First-principles data

Crystal	Case	Functional	Remark	Result
a-SiO$_{2}$ (4.1 OH/nm²)	O atom (bonded to C and Hf; one of 3 alike) of intact adsorbed Hf(OMe)4, adsorbate coverage of 0.69 per nm²	r2SCAN+rVV10	one small patch, and a learned potential made the glass; the surface is metastable, as it has a lower form	oxygen–carbon bond length 1.40 Å; oxygen–hafnium bond length 1.89 Å; height h above the top non-H atom of the adsorbate-free slab -1.9 Å
amorphous InGaZnO4	O atom (bonded to 1 In, 1 Ga and 1 Zn; 3.48 Å from the defect) at interstitial H (charge -1; as H on metal; nearest metals In at 1.9 Å, Ga at 2.0 Å, Zn at 2.6 Å, Ga at 3.1 Å and Zn at 3.4 Å)	r²SCAN	not checked against measurements; a learned potential made the glass; usually not the lowest form at this charge; without the cell's charged background, about 0.2 eV higher per unit of positive charge; with the core hole its sign may differ	initial-state O 1s core-level shift (CLS) from the mean O binding energy in the defect-free film -0.34 eV; defect-induced initial-state shift in the O 1s binding energy of the same atom -0.15 eV